Within optB88-vdW, Pb3MgSe4 (#166) (remark: doubtful: it includes the strain energy of another functional's geometry) is found to have an E_form of -0.75 eV per atom.
Within GGA-PBEsol, PtCo3Si4 (#146) is found to have an E_form of -0.62 eV per atom.
YCu2GeAs (#107) was studied in MACE-MPA-0 (machine-learned potential), where its E_form equals -0.54 eV per atom.
PbSnSSe (#160) was studied in r²SCAN, where its E_form equals -0.54 eV per atom.
Within GGA-PBEsol, Ti2CB (#164) is found to have an E_form of -0.65 eV per atom.
Ga4BAs5 (#119) was studied in r²SCAN, where its E_form equals -0.27 eV per atom.
La3ScSe4O4 (#5) was studied in HSE, where its E_form equals -2.64 eV per atom.
LiCaYF6 (#143) was studied in mBEEF (remark: doubtful: the cell isn't fully relaxed), where its E_form equals -4.06 eV per atom.
Within r²SCAN, CuRhSe2 (#166) is found to have an E_form of -0.23 eV per atom.
Within r²SCAN, LiNbO3-type magnesium metastannate is found to have an E_form of -2.36 eV per atom.
Within GGA-PBEsol, Sr2B2S5 (#1) is found to have an E_form of -1.19 eV per atom.
YAu5 (#123) was studied in vdW-DF, where its E_form equals -0.41 eV per atom.